Computed values

The reaction [C4H7O2]* + MoCl5 → Cl* + [C4H7O2]MoCl4 at a full inhibitor layer of butanoic acid (bound by nPrCOOH + NH2* → C4H7O2* + NH3; 4.3 per nm²), less one molecule per cell, on a-Si3N4 surface bearing 4.3 NH2 groups and 4.3 NH groups per nm² (1.16 nm² cell) was studied in HSE06-D3(BJ)//r2SCAN+rVV10 (remark: not checked against measurements; its edge-sharing tetrahedra may be unusually reactive; one patch of a glass that a learned potential made; the separated products may be too high; the slab has a lower form), where its reaction energy from the separated reactants to the separated products equals 0.21 eV.